Computed values

Al2SiO5 in C2/c
functional: SCAN
remark: doubtful: it includes the strain energy of another functional's geometry
energy relative to the P-1 phase: 80.70 meV atom⁻¹

AlCu in Pm-3m
functional: MACE-MPA-0 (machine-learned potential)
energy relative to the P-1 phase: 61.49 meV atom⁻¹